[transition-state theory on rev-vdW-DF2//r2SCAN+rVV10] clean TiN(100), reaction Mo(PhEt)2 → Mo(PhEt)* + PhEt* (Mo(PhEt)2 = bis(ethylbenzene)molybdenum) at a full inhibitor layer of aniline (bound by aniline → C6H6N* + ½ H2; 4.5 per nm²), less one molecule per cell,, 10 Pa gas pressure, 1.78 nm² cell (remark: not checked against measurements; a structure isn't fully relaxed; from a constrained structure, not a true saddle; the final products' energy is unknown; with estimated vibrations): base-10 logarithm of the per-site net rate in s⁻¹ at 150 °C, assuming no competing reactions = -56.7, base-10 logarithm of the per-site net rate in s⁻¹ at 250 °C, assuming no competing reactions = -46.2, base-10 logarithm of the per-site net rate in s⁻¹ at 350 °C, assuming no competing reactions = -39.1
[r2SCAN-D4//PBE0-D3(BJ)] gas-phase reaction WO2HBr → WO2 + HBr (remark: not checked against measurements): reaction enthalpy change, ΔH_rxn (298 K) = 385.0 kJ/mol
[rev-vdW-DF2//r2SCAN+rVV10] OH-terminated amorphous HfO2 (6.7 OH nm⁻²), reaction [C2H5O]* + HfCp(NMe2)3 → NMe2* + [C2H5O]Hf(C5H5)(NMe2)2 (HfCp(NMe2)3 = (cyclopentadienyl)tris(dimethylamido)hafnium) at a full inhibitor layer of ethanol (bound by EtOH + OH* → C2H5O* + H2O; 5.9 per nm²), 1.19 nm² supercell (remark: not checked against measurements; one patch of a glass that a learned potential made): ΔEr for non-interacting reactants going to non-interacting products = 0.53 eV
[r2SCAN] reduced-density amorphous InGaZnO4 (ρ = 4.75 g cm⁻³), O atom (bonded to 1 In and 2 Ga; 3.75 Å from the defect) at interstitial H (charge +1; as a hydroxyl; nearest metals Zn at 2.5 Å, In at 2.6 Å, Zn at 2.6 Å, In at 2.8 Å and In at 3.0 Å) (remark: not checked against measurements; a learned potential made the glass; without the cell's charged background, about 0.2 eV higher per unit of positive charge; with the core hole its sign may differ): initial-state chemical shift of the O 1s binding energy from its mean in the defect-free film = 0.11 eV, initial-state O 1s core-level shift (CLS) from the same atom's binding energy in the pristine structure = 0.03 eV